DFT results

Compound  Case  Theory  Energy of mixing from TiSnS2Se2 and ZrSnS2Se2 as such sheets [meV/atom]
ZrTiSn2S4Se4  nanosheet  WC  4.432